DFT results

* HfSe in #194: PET-OMat-S (machine-learned potential) V/N 19.3 Å3/atom
* zinc silicon nitride in #160: optB88-vdW V/N 10.8 Å3/atom
* ZnHg$_{4}$Se$_{2}$Te$_{3}$ in #160, -3% biaxial strain in the (11-20) plane: Stillinger-Weber (force field) V/N 29.2 Å3/atom
* ZnCa$_{2}$ in #140: PET-OMat-S (machine-learned potential) (remark: doubtful: it relaxed to a cell whose proportions differ from the given one's by over 8%) V/N 30.9 Å3/atom
* half-Heusler SnPtZr, -1.5% uniaxial strain along [001]: r²SCAN V/N 21.5 Å3/atom
* Zr$_{3}$Se$_{2}$ in #139: BEEF-vdW V/N 22.7 Å3/atom
* ScK$_{2}$SbTe$_{3}$S in #6: SevenNet-0+D3(BJ) (machine-learned potential) V/N 31.0 Å3/atom
* NbRbF$_{3}$ in #221: r2SCAN+D3(BJ) (remark: doubtful: the cells may be in different spin or electronic states, so their differences needn't come from the stated change) V/N 16.0 Å3/atom
* HfMgGeO$_{5}$ in #36: PBEsol V/N 12.0 Å3/atom
* La3GaO in Pm-3m: HSE06 V/N 25.0 Å3/atom
* TiAl3-type InPd$_{3}$, -1% biaxial strain in the (110) plane: PBEsol V/N 15.5 Å3/atom
* PtSn$_{2}$S$_{3}$Se$_{3}$ in #156, -2.4% uniaxial strain along [0001]: PET-OMat-S+D3(BJ) (machine-learned potential) V/N 21.6 Å3/atom
* Pt$_{2}$TaS$_{5}$Te in #8: HSE06+D3(BJ) V/N 18.9 Å3/atom
* In$_{4}$PAsSb$_{2}$ in #160: PET-OMAD-S (machine-learned potential) V/N 30.6 Å3/atom
* WNb$_{4}$ in #87: PBEsol V/N 17.1 Å3/atom
* Rb$_{2}$SeBr$_{4}$ in #139, +2% biaxial strain in the (110) plane: BLYP V/N 45.4 Å3/atom